hybrid DFT (HSE06) predicts that NbSi in Pnma, No. 62 has a computed VBM–CBM gap of 0.00 eV.
DFT (r2SCAN) predicts that Ga2Al5P4Sb3 in R3m (+4.5% biaxial strain in the (11-20) plane) has a total energy per atom referenced to zero strain of 43.05 meV/atom and an average in-plane stress (σ_xx + σ_yy)/2 (tensile > 0) of 6.002 GPa.